Simulation summary

Q: What does DFT-r2SCAN give for VMg3O4 (Pm-3m)?
A: The formation energy per atom is -2.8 eV/atom.